Computed values

Q: What does optB88-vdW//rev-vdW-DF2 give for the dissociation of adsorbed Si2H6 into adsorbed SiH3SiH2 and H on O-precovered Ru(10-15) (8.9 O atoms per nm²) (1.35 nm² cell) (remark: the same calculation in rev-vdW-DF2 missed its lab check on clean surfaces' barriers; the search may have missed a lower arrangement of the layer; the barrier may be too low, as DFT didn't follow the whole path)?
A: The E_TS relative to the gas-phase reactant is -1.06 eV.

Task: estimate the optB88-vdW//rev-vdW-DF2 result for the reaction Ir(MeCp)(chd)* → Ir(chd)* + (MeCp)* on Ir(211) precovered with 5.5 H per nm² (1.82 nm² cell, chd: 1,3-cyclohexadiene) (remark: the same calculation in rev-vdW-DF2 missed its lab check on clean surfaces' barriers).
Answer: E_TS relative to the gas-phase reactant -3.19 eV